- CrSCl (P-3, #147): r²SCAN+rVV10 formation energy from the elements -1.28 eV per atom
- OsPTe (P21/c, #14): DFT (PBE) V/N 19.1 Å3/atom
- Ni2ZnGeSi (P3m1, #156): DFT (r2SCAN) magnetic moment 0.00 μB per atom
- lithium chromium fluoride (LiCrF4) (I41md, #109): DFT (PBE) formation energy from the elements -2.76 eV per atom
- iron zirconium chloride (FeZrCl6) (P-31c, #163): r²SCAN+U+rVV10 (remark: the magnetic order is undecided) largest site-resolved magnetic moment 3.61 μB, volume magnetization μ_0M 0.00 T, ferromagnetic stabilization energy relative to the lowest competing magnetic order 0.0 meV per magnetic atom
- HoBi2O4Cl (P4/mmm): DFT (PBE) ρ_calc 8.26 g/cc, decomposition energy ΔE_d (compound minus competing phases) -59 meV/atom
- BaCdSb2 (I4/mmm), no spin: DFT (r2SCAN) formation energy from the elements -0.76 eV per atom
- intermetallic CrIr2Zn (P63/mmc, #194), no spin: DFT (r2SCAN) formation energy from the elements -0.15 eV per atom
- mercury oxide (Hg2O) (P-1, #2): r²SCAN+rVV10 magnetic moment 0.00 μB per atom
- TmAu3 (Pmmn): DFT (PBE) formation energy from the elements -0.74 eV per atom
- intermetallic RuOs4Ir4 (I4/mmm, #139): DFT (PBE) V/N 14.3 Å3/atom
- intermetallic VNi3 (I4/mmm, #139): DFT (r2SCAN) largest site-resolved magnetic moment 0.45 μB, volume magnetization μ_0M 0.00 T, unsigned degree of spin polarisation at E_F 0.0 %, ferromagnetic stabilization energy relative to the lowest competing magnetic order -6 meV per magnetic atom
- double perovskite LiPr2RuO6: DFT (r2SCAN) V/N 12.2 Å3/atom
- wolframite-type NiMoO4 (P2/c): r²SCAN+U net magnetization per magnetic atom after relaxation of the spin directions 0.00 μB
- zinc blende CdSe: hybrid DFT (HSE06) calculated band gap 1.49 eV [lab value: band gap = 1.7 eV (zincblende, 300 K)]
- iron molybdenum nitride (Fe3Mo5N8) (R3m, #160): DFT (r2SCAN) largest site-resolved magnetic moment 3.14 μB, volume magnetization μ_0M 0.00 T